First-principles data

PW6B95-D3(BJ)//ωB97X-D3(BJ) run on product complex for the gas-phase ligand-exchange reaction Si(OCH₃)₄ + Al(CH₃)₃ → Si(CH₃)(OCH₃)₃ + Al(CH₃O)(CH₃)₂, singlet (remark: not checked against measurements) finished: enthalpy relative to the separated reactants at 298 K = -123.1 kJ mol⁻¹
PW6B95-D3(BJ)//ωB97X-D3(BJ) run on product complex for the gas-phase ligand-exchange reaction AlF₃ + SiH₂Cl₂ → AlClF₂ + SiH₂ClF, singlet (remark: not checked against measurements) finished: enthalpy relative to the separated reactants at 298 K = -90.1 kJ mol⁻¹
PW6B95-D3(BJ)//ωB97X-D3(BJ) run on pre-reaction complex of the gas-phase insertion MoCl₄ + SiF₂ → Mo(SiClF₂)Cl₃, triplet (remark: not checked against measurements) finished: enthalpy relative to the separated reactants at 298 K = -27.7 kJ mol⁻¹
PW6B95-D3(BJ)//ωB97X-D3(BJ) run on complex formed by GaF₃ and SiH₃N(CH₃)₂ in the gas phase before they exchange ligands to produce Ga(N(CH₃)₂)F₂ and SiH₃F, singlet (remark: not checked against measurements) finished: enthalpy relative to the separated reactants at 298 K = -150.6 kJ mol⁻¹
r2SCAN-D4//ωB97X-D3(BJ) run on product complex of the gas-phase ligand exchange Ir(acac)(CO)2 + AlCl3 → IrCl(CO)2 + Al(acac)Cl2, singlet; acac: acetylacetonate (remark: not checked against measurements) finished: enthalpy relative to the separated reactants at 298 K = -160.7 kJ mol⁻¹
r2SCAN-D4//ωB97X-D3(BJ) run on reactant complex (RC) of the protolysis SiH₂Cl₂(g) + N₂H₄(g) → SiH₂ClNHNH₂(g) + HCl(g), singlet (remark: not checked against measurements) finished: enthalpy relative to the separated reactants at 298 K = -27.7 kJ mol⁻¹
ωB97M-V//ωB97X-D3(BJ) run on reactant complex (RC) of the protolysis WOCl₄(g) + CH₃OH(g) → WO(CH₃O)Cl₃(g) + HCl(g), singlet (remark: not checked against measurements) finished: enthalpy relative to the separated reactants at 298 K = -75.6 kJ mol⁻¹
r2SCAN-D4//ωB97X-D3(BJ) run on reactant complex of the gas-phase ligand exchange Ti(N(CH3)2)4 + Al(CH3)3 → Ti(N(CH3)2)3(CH3) + Al(N(CH3)2)(CH3)2, singlet (remark: not checked against measurements) finished: enthalpy relative to the separated reactants at 298 K = -95.6 kJ mol⁻¹